DFT results

mBEEF gives tetragonal MgZnO2 (P4/nmm) a computed band gap of 2.78 eV. When Mg0.5Zn0.5O (alloy) is measured, the band gap is 4.5 eV (film, metastable solid solution).
r2SCAN meta-GGA predicts that the (110) surface of orthorhombic MgHf3N (Cmcm) (d_slab = 9.4 Å) has a mean distance to the nearest neighbour of 2.323 Å, a distance between the film's outermost nuclei of 8.341 Å and a shortest distance between two atoms of 2.007 Å.
MACE-MPA-0 (machine-learned potential) predicts that rhombohedral Mn2FeCo (R3m) has a lowest optical phonon at the zone centre (negative if imaginary) of 63.98 cm⁻¹.
r2SCAN meta-GGA gives Ni substituting for Co (Ni_Co) in tetragonal Fe2CoPt3 (P4/mmm) (x_Ni = 12.5%) a lattice constant a of 2.718 Å, a lattice constant c of 22.28 Å, a mean distance from the doped site to its 12 nearest neighbours of 2.670 Å and a change in volume per atom of 0.031 %.
r2SCAN meta-GGA gives the (110) surface of tetragonal NbRh4Al5 (P4/mmm) (d_slab = 8.3 Å) a surface energy of 2.03 J/m².
r2SCAN meta-GGA predicts that LuBiO4 (P2/c) has a volume of 12.6 Å³ per atom.
WC gives the (110) surface of monoclinic Au4GeBi2 (P21/m) (d_slab = 9.0 Å) (remark: doubtful: it includes the strain energy of another functional's geometry) a surface energy of 0.56 J/m².
HSE06 hybrid DFT gives a neutral Ca vacancy in Ca2ZrPd9 (P4/mmm) (24-atom cell) a density of states within about 0.4 eV of the Fermi level of 0.467 states/eV per atom.